Calculated properties

Compound	System	Method	Remark	Result
a CuInP2S6-type monolayer of CuInP2S6	in a form that is antipolar, with alternate rows of cells reversed, on the polar form's lattice	PBEsol	not checked against measurements	energy measured from the polar state -22.2 meV per 10-atom cell
the gas-phase dissociative ionization e⁻ + B(iPr)Cl2 → BCl2⁺ + iPr + 2 e⁻	-	CCSD(T)//ωB97X-D3(BJ)	not checked against measurements	thermodynamic threshold (T = 0 K) 11.59 eV
gas-phase dissociative electron attachment e⁻ + Si(OMe)3(OtBu) → Si(OMe)3⁻ + OtBu	-	PBE0-D3(BJ)//ωB97X-D3(BJ)	not checked against measurements	thermodynamic threshold (T = 0 K) 3.83 eV
amorphous Al2O3 with 7.2 OH per 100 Å² of surface	reaction O-H* + SiHCl3 → O-SiCl3* + H2, 1.11 nm² supercell	ωB97M-V//r²SCAN+rVV10	r2SCAN+rVV10 missed its lab check on barriers; a higher saddle may lie on the way; one patch of a glass that a learned potential made; other bonds change too; the slab has a lower form	ΔETS (vs. separated reactants) -0.19 eV
MoO2Cl adspecies on the Si termination of tetragonal MoSi2(112)	-	rev-vdW-DF2	the surface itself rearranges	shortest Mo–Si bond length between adsorbate and surface 2.56 angstrom; shortest bond from adsorbate Mo to surface Mo 3.29 angstrom; shortest O–Si bond length between adsorbate and surface 1.67 angstrom; Mo–Cl bond length in the adsorbate 2.36 angstrom; Mo–O bond length in the adsorbate 1.94 angstrom
amorphous In-Ga-Zn oxide (In:Ga:Zn = 3:1:2)	In atom (bonded to 4 O at 2.00 to 2.10 Å), defect-free, quenched sample 5	HSE06 on r²SCAN geometries	such values missed their lab check, which had only other elements; a learned potential made the glass	¹¹⁵In quadrupolar coupling constant C_Q 252 MHz
α-cristobalite SiO2(101) with 4.9 single silanols per nm²	HfCl4 adsorbed, 1.63 nm² cell	transition-state theory on ωB97M-V//r²SCAN+rVV10	not checked against measurements	Arrhenius activation energy of molecular desorption at 250 °C 1.16 eV; log10 of the rate coefficient for molecular desorption in s⁻¹ at 150 °C 4.1; log10 of the rate coefficient for molecular desorption in s⁻¹ at 250 °C 6.8; log10 of the rate coefficient for molecular desorption in s⁻¹ at 350 °C 8.5; log10 of the rate coefficient for molecular desorption in s⁻¹ at 450 °C 9.8
amorphous indium gallium zinc oxide (In:Ga:Zn = 3:1:1 in atomic ratio) with interstitial hydrogen	average of all samples	HISS + transition-state theory with r²SCAN prefactors	a learned potential made the glass; the activation energy is too high, to judge by measurements	log10 D (cm²/s) at 100 °C, EF at the CBM, with trapping in charge state -1 -19.3; log10 D (cm²/s) at 200 °C, EF at the CBM, with trapping in charge state -1 -15.4; log10 D (cm²/s) at 300 °C, EF at the CBM, with trapping in charge state -1 -12.9; log10 D (cm²/s) at 400 °C, EF at the CBM, with trapping in charge state -1 -11.2